Simulation summary

As1 Na1 S4 Yb1 (Ama2) was studied in r2SCAN, where its mean net atomic charge of Na from Bader analysis equals 0.87 e, its mean net atomic charge of Yb from Bader analysis equals 1.64 e, its mean net atomic charge of As from Bader analysis equals 1.11 e and its mean net atomic charge of S from Bader analysis equals -0.91 e.
As1 Co1 O6 Pt1 (P-31c) was studied in r²SCAN+U, where its mean net atomic charge of Co from Bader analysis equals 1.56 e, its mean net atomic charge of Pt from Bader analysis equals 1.77 e, its mean net atomic charge of As from Bader analysis equals 2.83 e and its mean net atomic charge of O from Bader analysis equals -1.03 e.
Al1 Pd1 Y4 Zn2 (R-3m) was studied in r2SCAN, where its mean net atomic charge of Y from Bader analysis equals 1.50 e, its mean net atomic charge of Pd from Bader analysis equals -2.05 e, its mean net atomic charge of Zn from Bader analysis equals -1.25 e and its mean net atomic charge of Al from Bader analysis equals -1.44 e.
Within r2SCAN, Co2 Hf1 Zr8 (P-1) is found to have a mean net atomic charge of Hf from Bader analysis of 0.08 e, a mean net atomic charge of Zr from Bader analysis of 0.51 e and a mean net atomic charge of Co from Bader analysis of -2.09 e.
Ag1 Ca2 Sn5 (I-42m) was studied in r2SCAN, where its mean net atomic charge of Ca from Bader analysis equals 1.35 e, its mean net atomic charge of Ag from Bader analysis equals -0.46 e and its mean net atomic charge of Sn from Bader analysis equals -0.45 e.
Within r2SCAN, NdYbS3 (Cmcm) is found to have a mean net atomic charge of Nd from Bader analysis of 1.97 e, a mean net atomic charge of Yb from Bader analysis of 1.85 e and a mean net atomic charge of S from Bader analysis of -1.27 e.
CsK2LaI6 (R3) was studied in r²SCAN+rVV10, where its mean net atomic charge of Cs from Bader analysis equals 0.84 e, its mean net atomic charge of K from Bader analysis equals 0.83 e, its mean net atomic charge of La from Bader analysis equals 1.91 e and its mean net atomic charge of I from Bader analysis equals -0.73 e.
Au1 Ga3 Sc2 (Pmm2) was studied in r2SCAN, where its mean net atomic charge of Sc from Bader analysis equals 1.51 e, its mean net atomic charge of Au from Bader analysis equals -1.38 e and its mean net atomic charge of Ga from Bader analysis equals -0.55 e.